Simulation summary

We ran r²SCAN on La2O3 (space group R-3c) and found that its one-dimensional rms displacement of La atoms at 0 K is 0.034 angstrom and its one-dimensional rms displacement of O atoms at 0 K is 0.063 angstrom.

We ran r²SCAN on Zr3Zn3N (space group Fd-3m) (for T = 300 K) and found that its median mean free path Λ of thermal energy carriers is 33 nm, its median group velocity vg of the heat carriers is 2.9 km s⁻¹ and its median τ of heat-carrying phonons is 12 ps.

When SrZn2As2 (space group P-3m1) (for T = 300 K) is calculated with r²SCAN, the median mean free path Λ of thermal energy carriers is 47 nm, the median group velocity vg of the heat carriers is 2.3 km s⁻¹ and the median τ of heat-carrying phonons is 18 ps.

We ran r2SCAN+U and HSE06 on MgTi2VO6 (space group R3) and found that its maximum longitudinal piezoelectric stress coefficient is 2.97 C/m2, its maximum longitudinal piezoelectric strain constant is 15.5 pC/N, its max. shear d coefficient is 31.2 pC/N, its magnitude of the hydrostatic piezoelectric strain constant is 6.9 pC/N, its maximum longitudinal piezoelectric voltage coefficient is 55.6 mV m/N and its highest thickness coupling coefficient k_t² is 11.9 %.

We ran r2SCAN+U on NH5VSe2O7 (space group P2_1/m) (remark: has imaginary modes; without LO-TO splitting) and found that its top zone-centre optical mode is 3442 cm^-1.

We ran HSE on InSbS3 (space group C2/m) and found that its electronic dielectric constant is 7.89, its refraction index is 2.81, its optical birefringence is 0.601, its sub-bandgap reflectance is 0.226 and its electronic polarisability is 20.3 Å³ per formula unit.

When Hg3TeSe2 (space group Cc) is calculated with r2SCAN+rVV10, the N(EF) with SOC is 0.00 per eV per atom.

When CrGeWO6 (space group P4_2nm) (for T = 600 K) is calculated with r2SCAN+U, the lattice thermal conductivity (κl) along [100] is 11 W/mK, the b-axis lattice thermal conductivity is 11 W/mK and the κL,c is 11 W/mK.